DFT results

## wurtzite-structure ZnS with 33.3% of its cation sites occupied by Cd, 0 GPa, Zn32Cd16S48 quasirandom supercell, single configuration
DFT-LDA results
remark: not checked against measurements
squared thickness-mode coupling factor k_t²: 0.8 %

## Cd-substituted GaP (F-43m, 3.12% Cd occupancy on the Ga site, 7.7×10²⁰ cm⁻³), periodic dopants in the neutral charge state, lattice vectors of the r2SCAN-relaxed undoped host, spin-orbit effects omitted
LAK on r2SCAN geometries results
remark: the same calculation in HSE06 missed its lab check
rigid-band m*_opt of the dopant-free host at matched hole concentration: 0.486 m_0
bare plasma frequency ωp of the pristine host under rigid-band p-type doping to the same carrier density: 1.48 eV

## Li-substituted ZnTe (F-43m, 3.12% Li occupancy on the Zn site, 5.6×10²⁰ cm⁻³), periodic impurity array (q = 0), undoped r2SCAN+rVV10 latt. params., w/o SOC
DFT (r2SCAN) results
remark: not checked against measurements
no. of itinerant holes per dopant atom: 1

## gaseous Pt(MeCp)(NH2)3
PBE0-D3(BJ)//ωB97X-D3(BJ) results
remark: a ground state's spin is unsure
singlet–triplet energy difference (triplet minus singlet): 12.0 kJ mol⁻¹

## bimolecular gas-phase addition step SiH2Cl2 + MoOCl3 → Mo(SiH2ClO)Cl4
transition-state theory with Eckart tunneling on PW6B95-D3(BJ)//ωB97X-D3(BJ) results
remark: not checked against measurements; may be far slower at low pressure
log₁₀[k∞(100 °C)/(cm³ molec⁻¹ s⁻¹)]: -22.8
log₁₀[k∞(200 °C)/(cm³ molec⁻¹ s⁻¹)]: -21.3
log₁₀[k∞(300 °C)/(cm³ molec⁻¹ s⁻¹)]: -20.3
log₁₀[k∞(400 °C)/(cm³ molec⁻¹ s⁻¹)]: -19.6

## ZnTe (space group F-43m) doped with In to 1.1×10²¹ cm⁻³ (6.25% substitution of Zn), neutral dopant in a periodic supercell, lattice parameters fixed at undoped r2SCAN+rVV10 values, -43m site symmetry
DFT (r2SCAN) results
remark: not checked against measurements
interatomic distance from In averaged over its first nearest neighbors (1NN): 2.898 Å
distance of In from the ideal lattice position: 0.00 Å
magnetic moment per dopant atom: 0.92 μ_B
average first-shell distance around the replaced atom in the undoped lattice: 2.633 Å

## hydroxylated hexagonal La2O3(0001), with 10.0 OH per nm², band of the O-H stretch of weakly hydrogen-bonded OH bonded to Hf and two La (one mode per cell) at the reacting site before the step O-H* + O-HfCl3* → (O)2HfCl2* + HCl (earlier: HfCl4 binds at O-H and loses Cl as HCl), 1.2 nm² cell
r2SCAN+rVV10 results
remark: such values missed their lab check in r2SCAN+rVV10; one of several forms of this termination; rough for a hydrogen-bonded group
anharmonic wavenumber ν̃_anh (Morse approximation): 3507 cm-1

## shorted Hf0.5Zr0.5O2-based FeCAP (Pca21 phase, (001) orientation) with CoSi2(001) electrodes terminated by silicon, 8 cation planes thick, ordered alloy, fluorite-type CoSi2 strained to fit the film, abrupt single-domain model, polarization counted from cubic fluorite, with 1/2 F added for each outermost cation at its top interface, polarized toward the top interface
r2SCAN+rVV10 results
remark: not checked against measurements
average out-of-plane polar cation–anion displacement in the bulk: 0.29 Å